Relaxed structures from a DFT study of an As dangling bond (backed by one Al, one Ga and one In) near the interface of Al2O3 on As-terminated In0.5Ga0.5As(001)

They can include metastable forms and reference structures, such as a clean host or a free molecule. Learned potentials proposed many of the starting structures, and made any amorphous part.

A reaction's end (Al58As56Ga24H5In24O81S, net moment 1 μB), relaxed in r2SCAN:
249
Lattice="11.849 0 0 0 11.7451 0 -0.5169 -0.4714 31.2563" pbc="T T T"
As 3.553 3.908 0.001
As 7.959 2.056 0.243
As 1.801 1.572 0.336
S 6.336 5.781 0.317
As 8.272 7.941 0.28
As 10.696 4.913 0.405
As 0.771 6.531 0.47
As 3.571 9.502 0.649
As 9.814 9.866 0.644
H 5.976 6.26 1.534
In 5.93 8.914 1.523
In 5.711 3.015 1.599
Ga 8.607 0.078 1.734
In 11.772 2.89 1.698
Ga 2.896 11.61 1.713
Ga 2.737 5.56 1.765
Ga 9.101 6.03 1.902
In -0.021 8.65 1.879
As 7.482 4.392 3.124
As 4.276 7.185 3.054
As 4.295 1.364 3.157
As 10.165 1.393 3.157
As 7.392 10.251 3.248
As 1.511 10.221 3.272
As 1.496 4.179 3.362
As 10.262 7.362 3.536
Ga 8.788 2.878 4.62
Ga 2.918 8.659 4.61
In 5.81 -0.054 4.743
Ga 2.928 2.758 4.722
In 5.801 5.753 4.653
In 11.7 11.643 4.704
In -0.036 5.713 4.833
Ga 8.751 8.792 4.795
As 7.448 1.415 6.149
As 4.218 10.152 6.143
As 1.506 1.328 6.167
As 4.257 4.264 6.172
As 10.117 4.278 6.193
As 1.565 7.262 6.175
As 7.363 7.255 6.157
As 10.13 10.223 6.235
In -0.096 2.81 7.632
Ga 2.882 5.75 7.612
Ga 8.742 5.79 7.619
In -0.094 8.697 7.642
Ga 2.848 11.598 7.634
Ga 8.768 -0.052 7.653
In 5.839 2.824 7.668
In 5.801 8.717 7.663
As 4.219 1.332 9.105
As 10.144 1.37 9.112
As 1.488 4.313 9.079
As 7.4 4.334 9.124
As 4.208 7.208 9.096
As 10.115 7.239 9.097
As 1.489 10.162 9.128
As 7.406 10.21 9.104
Ga 2.843 2.831 10.536
Ga 8.782 2.852 10.545
In -0.124 -0.11 10.581
In 5.817 -0.108 10.619
In -0.165 5.728 10.557
In 5.763 5.76 10.608
Ga 2.835 8.643 10.563
Ga 8.758 8.736 10.572
As 1.447 1.417 12.007
As 7.42 1.434 12.036
As 1.417 7.195 12.016
As 7.365 7.258 12.025
As 4.238 10.078 12.008
As 10.13 4.241 12.068
As 4.174 4.263 12.074
As 10.134 10.189 12.063
Ga 2.839 -0.136 13.313
Ga 8.703 5.738 13.423
Ga 8.807 0.003 13.494
Ga 2.713 5.691 13.494
In -0.142 8.669 13.525
In -0.123 2.811 13.617
In 5.836 2.859 13.572
In 5.8 8.66 13.613
As 4.172 1.266 14.8
As 1.468 10.274 14.827
As 4.045 7.136 14.942
As 10.011 7.163 14.894
As 7.459 10.293 14.903
As 7.35 4.444 15.064
As 10.161 1.364 15.157
As 1.423 4.272 15.155
Ga 8.823 8.805 16.335
Ga 2.878 8.873 16.282
In 5.659 -0.187 16.368
Ga 2.804 2.538 16.414
Ga 8.722 2.952 16.471
In 11.553 5.797 16.506
In -0.063 -0.219 16.621
In 5.541 5.732 16.589
As 0.79 7.988 17.514
As 6.61 7.987 17.511
H 8.437 0.349 17.737
As 2.137 0.604 17.798
As 7.331 1.387 17.755
As 4.566 3.526 17.773
As 4.7 9.621 17.87
As 10.68 9.481 17.951
As 9.975 4.519 18.238
H 1.13 7.714 18.966
Al 2.974 3.951 19.427
O 9.563 -0.266 19.739
O 1.369 4.655 19.731
Al -0.2 3.728 19.85
O 6.848 5.888 19.814
Al 6.891 7.835 19.908
O -0.038 1.939 19.96
Al 8.605 5.704 19.968
Al 1.545 1.045 20.09
Al 7.43 1.741 20.183
O 6.905 9.6 20.203
O 4.466 0.353 20.31
O 8.744 7.478 20.396
Al 10.365 1.028 20.492
O 9.102 2.319 20.511
Al 8.286 10.663 20.527
O 3.778 5.163 20.552
Al 5.569 10.806 20.586
Al 4.468 1.967 20.747
O 2.705 2.506 20.663
O 6.065 2.798 20.692
O 7.072 0.163 20.924
Al 5.439 5.736 20.861
Al 2.083 5.844 21.021
O 5.414 7.502 21.07
O 1.113 -0.134 21.288
O 2.587 7.52 21.398
O 11.102 3.857 21.569
O 8.702 4.951 21.597
O 0.335 6.394 21.567
Al 9.807 8.242 21.659
O -0.35 8.892 21.853
O 9.086 9.866 21.888
Al 9.294 3.312 22.002
Al 4.104 8.301 21.997
O 4.68 10.021 21.987
O 10.464 0.712 22.27
Al 6.144 3.325 22.448
O 6.2 5.124 22.392
Al 1.033 7.84 22.391
Al 0.61 10.395 22.382
O 4.383 2.649 22.484
O 1.931 4.76 22.474
O 7.754 2.534 22.63
Al 0.13 4.995 22.599
Al 2.669 3.192 22.686
Al 7.882 5.895 22.914
O 9.25 7.157 22.983
O 1.873 9.376 23.056
Al 9.695 10.84 23.233
Al 11.369 1.829 23.317
O 1.197 2.41 23.265
Al 4.743 10.956 23.552
O 5.846 0.723 23.74
O 10.053 2.978 23.655
O 4.065 7.693 23.701
O 11.375 10.727 23.841
O 8.427 0.024 24.015
Al 7.415 1.479 24.018
O 3.487 0.488 24.074
O 1.202 7.239 24.077
O 7.053 7.063 24.203
O 6.084 3.129 24.298
O 11.372 5.165 24.275
O 6.079 9.978 24.343
Al 4.585 1.925 24.404
O 8.266 4.841 24.374
O 9.009 9.439 24.527
O 3.179 3.303 24.571
Al 8.766 7.715 24.614
Al 2.537 8.515 24.562
Al 5.361 7.164 24.763
O 3.704 9.941 24.831
Al 9.911 4.273 24.875
Al 7.652 10.44 24.943
O -0.071 1.407 25
Al 1.48 2.413 25.148
Al 6.648 4.592 25.112
O 5.094 5.458 25.249
Al 0.79 5.99 25.309
Al -0.172 -0.275 25.414
Al 2.966 -0.312 25.637
O 7.82 1.64 25.828
Al 3.571 4.608 25.773
O 2.47 5.912 25.918
O 9.509 6.959 25.955
Al 5.259 9.821 25.965
O 1.297 10.769 26.025
O 0.92 3.762 26.134
O 2.417 1.314 26.191
O 4.885 1.977 26.235
O 5.275 8.061 26.299
O 2.178 8.433 26.327
O 9.803 3.435 26.424
O 10.278 0.039 26.492
Al 9.452 1.649 26.604
O 7.041 10.239 26.576
Al 6.486 2.312 26.797
O 6.781 4.074 26.766
O 4.372 11.112 26.828
O 0.255 6.68 26.861
Al 10.559 7.523 27.216
O 11.105 9.233 27.262
O 3.416 3.838 27.404
Al 1.091 9.527 27.367
Al 3.428 2.027 27.47
Al 2.094 6.952 27.463
Al 1.029 3.67 27.889
Al 5.147 7.584 28.035
Al 10.532 10.79 27.99
Al 7.611 10.011 28.245
Al 9.618 3.706 28.274
O 3.777 6.491 28.256
O 9.271 1.941 28.36
Al 6.694 4.837 28.363
O 6.547 6.579 28.443
O 8.361 8.474 28.355
O 6.773 2.028 28.48
O 1.723 2.101 28.457
O 0.319 11.112 28.525
O 11.287 4.089 28.636
O 1.605 5.288 28.645
Al 4.676 11.204 28.592
O 1.716 8.405 28.679
O 4.643 9.137 28.74
O 8.956 11.123 28.698
O 8.407 4.906 28.78
O 10.305 6.747 28.816
O 4.339 1.304 28.85
Al 3.514 4.832 28.968
O 6.458 11.164 28.991
Al 8.406 6.878 29.096
O 2.875 10.993 29.066
Al 7.896 0.805 29.21
O 5.309 4.092 29.171
Al 1.514 0.469 29.261
Al -0.145 5.704 29.345
Al 3.016 9.258 29.559
Al 5.486 2.353 29.731
H 9.757 9.646 30.487
H 4.518 5.425 31.138

A reaction's end (Al58As56Ga24H5In24O81S, net moment 1 μB), relaxed in r2SCAN:
249
Lattice="11.849 0 0 0 11.7451 0 -0.5169 -0.4714 31.2563" pbc="T T T"
H 3.684 7.019 0.136
As 8.341 7.839 0.148
As 7.928 2.059 0.241
As 1.072 0.742 0.274
As 3.741 4.105 0.284
As 10.603 4.746 0.371
As 0.637 6.393 0.493
As 9.787 9.782 0.62
As 3.677 9.359 0.757
In 6.084 8.633 1.498
In 11.732 2.678 1.575
Ga 8.544 0.016 1.74
Ga 2.745 11.459 1.709
In 5.688 2.978 1.774
Ga 9.018 5.974 1.805
In 11.754 8.548 1.907
Ga 2.39 5.391 1.999
H 6.188 7.057 2.294
As 4.125 1.296 3.124
As 10.03 1.389 3.15
As 7.382 4.468 3.107
As 7.29 10.21 3.206
As 3.721 7.02 3.311
As 1.359 10.153 3.33
As 1.197 3.946 3.475
As 10.118 7.288 3.511
Ga 8.626 2.846 4.599
In 5.656 5.785 4.619
In 5.652 11.605 4.689
In 11.537 11.628 4.693
Ga 2.812 2.676 4.769
Ga 2.605 8.648 4.793
Ga 8.639 8.778 4.761
In 11.605 5.642 4.868
As 7.282 1.352 6.113
As 7.24 7.245 6.139
As 1.38 1.251 6.195
As 4.143 4.235 6.162
As 9.935 4.203 6.228
As 4.083 10.102 6.172
As 10.011 10.179 6.239
As 1.338 7.155 6.284
Ga 8.635 -0.087 7.632
In 11.634 2.762 7.638
Ga 2.764 5.682 7.646
Ga 8.585 5.749 7.624
In 5.715 2.777 7.658
In 5.686 8.679 7.678
In 11.582 8.664 7.711
Ga 2.732 11.547 7.668
As 4.106 1.296 9.117
As 10.023 1.321 9.107
As 1.37 4.255 9.1
As 7.269 4.285 9.131
As 4.097 7.163 9.104
As 9.956 7.186 9.129
As 7.294 10.178 9.11
As 1.374 10.111 9.153
Ga 8.685 2.821 10.541
In 5.72 -0.131 10.628
In 11.621 -0.135 10.588
Ga 2.744 2.791 10.555
In 5.659 5.729 10.622
In 11.581 5.701 10.564
Ga 2.737 8.604 10.579
Ga 8.636 8.707 10.596
As 1.356 1.377 12.021
As 7.338 1.405 12.039
As 1.327 7.157 12.028
As 7.261 7.224 12.046
As 4.149 10.045 12.013
As 4.085 4.226 12.087
As 10.042 4.202 12.069
As 10.041 10.156 12.068
Ga 2.766 -0.163 13.325
Ga 8.632 5.711 13.422
Ga 8.735 -0.018 13.498
Ga 2.64 5.662 13.506
In -0.215 8.653 13.529
In -0.191 2.793 13.624
In 5.773 2.841 13.578
In 5.716 8.646 13.631
As 4.121 1.241 14.8
As 1.403 10.246 14.838
As 9.945 7.138 14.888
As 7.391 10.277 14.907
As 3.974 7.11 14.955
As 7.302 4.42 15.072
As 10.108 1.336 15.159
As 1.367 4.245 15.163
Ga 8.761 8.781 16.323
Ga 2.828 8.86 16.295
In 5.606 -0.2 16.389
Ga 2.771 2.519 16.42
Ga 8.686 2.928 16.475
In 11.51 5.791 16.493
In -0.107 -0.231 16.637
In 5.503 5.721 16.588
As 0.734 7.975 17.522
As 6.567 7.975 17.513
H 8.416 0.321 17.734
As 2.118 0.577 17.788
As 7.314 1.363 17.776
As 4.566 3.506 17.753
As 10.619 9.464 17.937
As 4.653 9.601 17.88
As 9.988 4.511 18.249
H 1.047 7.676 18.975
Al 3.026 3.978 19.434
O 9.637 -0.209 19.733
O 1.426 4.693 19.741
O 6.9 5.915 19.817
Al -0.147 3.778 19.854
Al 6.942 7.868 19.9
O 0.025 1.994 19.958
Al 8.653 5.728 19.971
Al 1.6 1.091 20.077
Al 7.495 1.769 20.198
O 6.972 9.645 20.163
O 4.561 0.392 20.296
O 8.794 7.506 20.39
Al 10.434 1.081 20.493
O 9.163 2.361 20.52
O 3.846 5.191 20.545
Al 8.366 10.694 20.504
O 2.77 2.527 20.64
Al 5.66 10.854 20.606
Al 4.53 2.005 20.744
O 6.133 2.83 20.701
Al 5.5 5.774 20.872
O 7.162 0.19 20.955
Al 2.156 5.871 21.027
O 5.482 7.543 21.076
O 1.177 -0.08 21.28
O 2.662 7.548 21.388
O 11.172 3.895 21.583
O 8.766 4.984 21.602
O 0.413 6.42 21.587
Al 9.883 8.269 21.639
O -0.268 8.93 21.819
O 9.165 9.895 21.866
Al 9.367 3.352 22.015
Al 4.169 8.352 21.992
O 4.768 10.066 21.992
O 10.538 0.766 22.272
O 6.266 5.161 22.4
Al 1.111 7.888 22.366
Al 0.694 10.434 22.357
O 4.445 2.689 22.483
Al 6.21 3.36 22.456
O 2.018 4.796 22.489
O 7.827 2.582 22.64
Al 0.216 5.017 22.617
Al 2.747 3.231 22.74
Al 7.955 5.929 22.919
O 9.341 7.182 22.969
O 1.983 9.43 23.005
Al 9.783 10.88 23.199
Al 11.446 1.874 23.333
O 1.272 2.455 23.3
Al 4.835 11.007 23.552
O 5.931 0.774 23.728
O 10.132 3.028 23.674
O 4.139 7.741 23.697
O -0.393 10.748 23.808
O 8.519 0.051 23.994
Al 7.513 1.505 24.007
O 3.573 0.536 24.095
O 1.246 7.352 24.071
O 7.143 7.109 24.194
O 6.147 3.172 24.306
O -0.371 5.19 24.305
O 6.182 10.039 24.336
Al 4.673 1.961 24.424
O 8.338 4.882 24.391
Al 2.622 8.598 24.536
O 9.111 9.464 24.514
O 3.266 3.318 24.604
Al 8.871 7.741 24.602
Al 5.447 7.211 24.751
O 3.815 9.992 24.822
Al 9.989 4.323 24.905
Al 7.763 10.47 24.931
O 0.005 1.413 25.003
Al 6.713 4.63 25.122
Al 1.563 2.405 25.204
O 5.164 5.509 25.25
Al 0.833 6.125 25.29
Al -0.087 -0.275 25.39
Al 3.064 -0.283 25.653
O 7.945 1.682 25.8
Al 3.641 4.644 25.786
O 2.49 5.908 25.866
O 9.659 6.971 25.915
O 1.401 10.76 25.938
Al 5.372 9.878 25.957
O 4.989 1.958 26.248
O 1.016 3.678 26.25
O 2.509 1.315 26.258
O 5.413 8.127 26.278
O 2.285 8.469 26.298
O 10.374 0.05 26.487
O 9.901 3.473 26.451
Al 9.575 1.68 26.598
O 7.159 10.297 26.567
Al 6.598 2.318 26.769
O 6.835 4.086 26.768
O 0.358 6.728 26.898
O 4.44 11.091 26.88
Al 10.634 7.573 27.228
O 11.217 9.263 27.261
O 3.558 3.863 27.425
Al 2.206 7.008 27.403
Al 1.207 9.572 27.354
Al 3.55 2.037 27.519
Al 1.17 3.64 27.982
O 3.894 6.533 28.03
Al 5.268 7.624 27.995
Al 10.69 10.832 27.99
O 8.498 8.447 28.247
Al 7.761 10.008 28.217
Al 9.75 3.71 28.313
O 9.428 1.933 28.372
O 6.94 1.998 28.432
Al 6.789 4.83 28.372
O 6.627 6.572 28.422
O 0.531 11.125 28.398
O 1.902 2.1 28.594
Al 4.799 11.183 28.644
O -0.431 4.105 28.682
O 8.511 4.918 28.74
O 1.767 5.287 28.702
O 1.855 8.435 28.665
O 9.105 11.107 28.715
O 10.417 6.753 28.809
O 4.752 9.124 28.794
O 4.492 1.301 28.872
Al 3.683 4.976 28.904
Al 8.518 6.865 29.044
O 6.601 11.133 28.999
Al 8.046 0.791 29.214
O 5.44 4.051 29.222
O 3.039 10.999 29.244
Al -0.005 5.738 29.312
Al 1.631 0.449 29.364
Al 3.13 9.237 29.637
Al 5.692 2.309 29.701
H 9.77 9.579 30.482
S 4.199 5.71 31.044

A reaction's end (Al58As56Ga24H5In24O81S, net moment 1 μB), relaxed in r2SCAN:
249
Lattice="11.849 0 0 0 11.7451 0 -0.5169 -0.4714 31.2563" pbc="T T T"
As 3.551 3.611 0.172
H 5.395 5.607 0.24
As 7.914 1.997 0.259
As 8.121 7.704 0.263
As 1.902 1.677 0.354
As 10.623 4.783 0.381
As 0.719 6.394 0.493
As 9.634 9.643 0.644
As 3.585 9.573 0.657
In 11.693 2.823 1.74
In 5.706 2.882 1.689
In 5.811 8.761 1.74
Ga 8.541 11.709 1.683
In 11.775 8.556 1.838
Ga 2.928 11.629 1.766
Ga 2.634 5.387 1.865
Ga 9.008 5.914 1.854
As 10.094 1.276 3.145
As 7.396 4.383 3.093
As 4.153 7.069 3.127
As 1.441 10.181 3.224
As 4.295 1.295 3.272
As 7.365 10.172 3.292
As 1.384 4.066 3.464
As 10.189 7.265 3.492
Ga 8.727 2.818 4.582
Ga 2.831 8.614 4.617
In 5.75 5.704 4.69
In 11.657 11.574 4.714
Ga 2.885 2.687 4.798
Ga 8.727 8.703 4.808
In 5.784 11.573 4.824
In 11.714 5.673 4.874
As 1.457 1.244 6.205
As 7.413 1.363 6.16
As 4.216 4.213 6.212
As 10.034 4.204 6.207
As 1.495 7.21 6.192
As 7.325 7.193 6.184
As 4.145 10.07 6.182
As 10.093 10.153 6.248
In 11.704 2.756 7.638
Ga 2.831 5.707 7.633
Ga 8.693 5.726 7.649
Ga 8.737 -0.106 7.663
In 5.805 2.763 7.694
In 11.709 8.645 7.677
In 5.758 8.655 7.687
Ga 2.808 11.536 7.678
As 4.183 1.28 9.133
As 10.109 1.316 9.129
As 1.441 4.26 9.089
As 4.165 7.154 9.121
As 10.069 7.184 9.121
As 7.369 10.161 9.115
As 7.358 4.276 9.155
As 1.449 10.103 9.164
In -0.155 -0.152 10.604
In 5.792 -0.154 10.638
Ga 2.811 2.791 10.551
Ga 8.754 2.802 10.565
In 5.727 5.713 10.631
In 11.653 5.683 10.574
Ga 2.804 8.594 10.593
Ga 8.723 8.694 10.589
As 1.421 1.377 12.023
As 1.387 7.146 12.04
As 7.331 7.218 12.041
As 4.212 10.034 12.029
As 7.395 1.389 12.054
As 4.141 4.22 12.096
As 10.103 4.196 12.085
As 10.101 10.149 12.08
Ga 2.818 -0.17 13.329
Ga 8.681 5.704 13.43
Ga 8.79 -0.03 13.51
Ga 2.692 5.654 13.517
In -0.163 8.639 13.536
In -0.139 2.776 13.632
In 5.818 2.826 13.583
In 5.777 8.624 13.635
As 4.157 1.236 14.811
As 1.447 10.241 14.842
As 9.99 7.133 14.898
As 7.441 10.263 14.914
As 4.023 7.101 14.966
As 7.335 4.414 15.074
As 10.149 1.331 15.172
As 1.408 4.236 15.174
Ga 2.864 8.85 16.298
Ga 8.808 8.776 16.339
In 5.647 -0.212 16.379
Ga 2.795 2.503 16.429
Ga 8.717 2.929 16.474
In 11.543 5.778 16.504
In -0.074 -0.245 16.64
In 5.538 5.706 16.603
As 0.773 7.964 17.526
As 6.596 7.971 17.513
H 8.435 0.325 17.737
As 2.136 0.57 17.806
As 7.331 1.365 17.76
As 4.569 3.493 17.784
As 4.685 9.603 17.882
As 10.662 9.454 17.958
As 9.975 4.517 18.243
H 1.101 7.676 18.978
Al 2.991 3.978 19.425
O 9.6 -0.239 19.733
O 1.388 4.684 19.725
Al -0.18 3.756 19.845
O 6.872 5.907 19.816
Al 6.913 7.859 19.902
O -0.008 1.97 19.954
Al 8.626 5.724 19.967
Al 1.573 1.075 20.086
Al 7.464 1.759 20.179
O 6.936 9.63 20.179
O 4.514 0.395 20.289
O 8.762 7.499 20.398
Al 10.399 1.055 20.485
O 9.134 2.341 20.51
O 3.803 5.192 20.541
Al 8.32 10.686 20.515
Al 5.607 10.842 20.573
Al 4.505 2.015 20.708
O 2.727 2.533 20.656
O 6.114 2.832 20.682
O 7.112 0.185 20.931
Al 5.464 5.764 20.861
Al 2.106 5.873 21.01
O 5.439 7.532 21.061
O 1.147 -0.094 21.293
O 2.609 7.551 21.377
O 11.132 3.879 21.57
O 8.736 4.976 21.598
O 0.358 6.422 21.559
Al 9.841 8.269 21.646
O -0.318 8.931 21.835
O 9.118 9.892 21.88
Al 9.326 3.337 21.998
Al 4.125 8.341 21.969
O 4.711 10.058 21.967
O 10.503 0.737 22.264
Al 6.179 3.355 22.437
O 6.234 5.156 22.39
Al 1.057 7.875 22.368
Al 0.644 10.43 22.373
O 4.418 2.689 22.459
O 1.96 4.792 22.466
O 7.79 2.568 22.63
Al 0.159 5.024 22.593
Al 2.703 3.222 22.672
Al 7.925 5.927 22.911
O 9.312 7.178 22.977
O 1.915 9.41 23.027
Al 9.738 10.873 23.218
Al 11.407 1.859 23.311
O 1.232 2.446 23.262
Al 4.78 11 23.526
O 5.881 0.763 23.718
O 10.084 3.001 23.655
O 4.094 7.729 23.673
O 11.417 10.754 23.837
O 8.473 0.06 24.007
Al 7.452 1.509 24.012
O 3.522 0.526 24.059
O 1.209 7.293 24.059
O 7.107 7.115 24.168
O 6.116 3.159 24.287
O 11.4 5.188 24.274
O 6.126 10.031 24.316
Al 4.623 1.96 24.39
O 8.3 4.878 24.385
Al 2.573 8.556 24.528
O 9.06 9.474 24.511
O 3.223 3.334 24.558
Al 8.822 7.75 24.6
Al 5.411 7.201 24.712
O 3.744 9.98 24.806
Al 9.943 4.289 24.878
Al 7.702 10.472 24.925
O -0.033 1.435 24.993
Al 1.521 2.444 25.145
Al 6.678 4.612 25.109
O 5.138 5.502 25.22
Al 0.805 6.04 25.285
Al -0.135 -0.243 25.409
Al 3.008 -0.276 25.624
Al 3.611 4.655 25.743
O 7.861 1.663 25.827
O 2.484 5.94 25.854
Al 5.31 9.867 25.929
O 9.565 7.016 25.956
O 1.335 10.816 26.037
O 0.965 3.776 26.147
O 2.464 1.348 26.185
O 4.933 1.984 26.221
O 5.346 8.112 26.236
O 2.203 8.481 26.287
O 9.842 3.458 26.434
O 10.327 0.067 26.503
Al 9.492 1.674 26.609
O 7.097 10.263 26.558
Al 6.525 2.322 26.801
O 6.79 4.085 26.76
O 4.414 11.132 26.812
O 0.309 6.705 26.873
Al 10.609 7.555 27.229
O 11.156 9.267 27.295
O 3.492 3.883 27.378
Al 2.154 7.008 27.391
Al 1.142 9.567 27.366
Al 3.487 2.07 27.451
Al 1.096 3.698 27.896
Al 5.21 7.621 27.947
Al 10.587 10.835 28.01
O 3.831 6.538 28.052
Al 7.655 10.03 28.234
Al 9.675 3.721 28.296
O 9.32 1.954 28.37
Al 6.72 4.824 28.363
O 6.558 6.567 28.403
O 8.352 8.472 28.382
O 1.793 2.135 28.458
O 6.822 2.072 28.491
O 11.349 4.127 28.629
O 0.369 11.16 28.561
Al 4.728 11.243 28.571
O 1.705 5.293 28.675
O 1.793 8.434 28.656
O 4.699 9.14 28.724
O 9.003 11.131 28.714
O 4.391 1.331 28.826
O 8.441 4.921 28.754
O 10.346 6.765 28.82
Al 3.611 4.945 28.901
O 6.504 11.194 28.96
Al 8.424 6.858 29.081
O 2.934 11.021 29.059
Al 7.929 0.823 29.218
O 5.331 4.115 29.209
Al 1.592 0.512 29.258
Al -0.074 5.735 29.335
Al 3.082 9.291 29.556
Al 5.519 2.37 29.756
H 9.501 9.402 30.46
H 5.142 6.81 30.573
S 4.058 6.084 30.991
